Calculated properties

According to r²SCAN, an In atom (bonded to 6 O; 3.31 Å from the defect) at an O vacancy (charge 0; the missing O was bonded to 1 In and 3 Zn; nearest metals Zn at 1.9 Å, In at 2.2 Å, Zn at 2.3 Å, Zn at 2.3 Å and In at 3.3 Å) in a-InZnO (In:Zn = 2:1) (remark: such values missed their lab check, which had only other elements; a learned potential made the glass; includes a lasting rearrangement of the glass) has a C_Q (e²qQ/h) of ¹¹⁵In of 176 MHz and an EFG tensor asymmetry of 0.45.
According to r²SCAN, an In atom (bonded to 6 O; 2.58 Å from the defect) at interstitial H (charge +1; as a hydroxyl; nearest metals In at 2.4 Å, In at 2.6 Å, In at 2.7 Å, Ga at 2.8 Å and Ga at 2.8 Å) in amorphous indium gallium zinc oxide with an atomic ratio of In:Ga:Zn = 4:1:1 (remark: such values missed their lab check, which had only other elements; a learned potential made the glass; includes a lasting rearrangement of the glass) has a C_Q (e²qQ/h) of ¹¹⁵In of -47 MHz and an EFG tensor asymmetry of 0.69.
According to r²SCAN with semicore states, an In atom (bonded to 6 O at 2.08 to 2.41 Å) in a-InGaO (In:Ga = 2:1) (defect-free, quenched sample 8) (remark: such values missed their lab check, which had only other elements; a learned potential made the glass) has a C_Q (e²qQ/h) of ¹¹⁵In of 329 MHz.
At the HSE06 on r²SCAN geometries level, an In atom (bonded to 5 O; 3.48 Å from the defect) at interstitial H (charge -1; as a hydroxyl; nearest metals In at 2.4 Å, In at 2.6 Å, In at 2.8 Å, In at 2.8 Å and In at 3.5 Å) in a-InGaO (In:Ga = 3:1) (remark: such values missed their lab check, which had only other elements; a learned potential made the glass; it may ionize in a larger cell; metals trap two of the electrons, and in HSE06 such forms are almost never as stable as charge +1; includes a lasting rearrangement of the glass) shows a C_Q (e²qQ/h) of ¹¹⁵In of 249 MHz.
According to r²SCAN, an In atom (bonded to 6 O; 3.53 Å from the defect) at an O vacancy holding two H (charge 0; as two H on metals; the missing O was bonded to 2 Ga and 1 Zn; nearest metals Ga at 1.6 Å, Ga at 2.1 Å, Zn at 2.1 Å, Ga at 3.2 Å and In at 3.5 Å) in amorphous indium gallium zinc oxide with an atomic ratio of In:Ga:Zn = 10:1:1 (remark: such values missed their lab check, which had only other elements; a learned potential made the glass; includes a lasting rearrangement of the glass; the sign means little, as η is near 1) has a C_Q (e²qQ/h) of ¹¹⁵In of 222 MHz and an EFG tensor asymmetry of 0.94.
According to LAK on r²SCAN geometries, an In atom (bonded to 5 O and 1 H; to 5 O without the defect; 2.02 Å from the defect) at an O vacancy with one H 2.4 Å away (charge -1; as H on metal; the missing O was bonded to 1 In, 1 Ga and 2 Zn; the metals nearest to the vacant site are In at 1.7 Å, In at 1.9 Å, Ga at 2.5 Å, In at 2.5 Å and In at 3.4 Å) in amorphous indium gallium zinc oxide with an atomic ratio of In:Ga:Zn = 3:2:1 (remark: such values missed their lab check, which had only other elements; a learned potential made the glass; it may ionize in a larger cell; metals trap two of the electrons, and in HSE06 such forms are almost never as stable as charge +1; the sign means little, as η is near 1) has a C_Q (e²qQ/h) of ¹¹⁵In of 216 MHz.
At the LAK on r²SCAN geometries level, an In atom (bonded to 5 O; to 6 O without the defect; 3.43 Å from the defect) at an O vacancy (charge +2; the missing O was bonded to 4 In; nearest metals In at 2.3 Å, In at 2.7 Å, In at 2.7 Å, In at 2.8 Å and In at 3.4 Å) in a-InZnO (In:Zn = 5:1) (remark: such values missed their lab check, which had only other elements; a learned potential made the glass; the sign means little, as η is near 1) shows a C_Q (e²qQ/h) of ¹¹⁵In of 253 MHz.
According to r²SCAN with semicore states, an In atom (bonded to 6 O at 2.09 to 2.35 Å) in a-InGaO (In:Ga = 1:1) (defect-free, quenched sample 7) (remark: such values missed their lab check, which had only other elements; a learned potential made the glass) has a C_Q (e²qQ/h) of ¹¹⁵In of -207 MHz.
At the HSE06 on r²SCAN geometries level, an In atom (bonded to 5 O; 3.64 Å from the defect) at an O vacancy with one H 3.6 Å away (charge -1; as H on metal; the missing O was bonded to 2 In and 1 Zn; the metals nearest to the vacant site are In at 1.6 Å, In at 2.1 Å, In at 2.2 Å, Zn at 2.6 Å and Zn at 3.1 Å) in amorphous indium gallium zinc oxide with an atomic ratio of In:Ga:Zn = 3:1:1 (remark: such values missed their lab check, which had only other elements; a learned potential made the glass; it may ionize in a larger cell; metals trap two of the electrons, and in HSE06 such forms are almost never as stable as charge +1) shows a C_Q (e²qQ/h) of ¹¹⁵In of 193 MHz.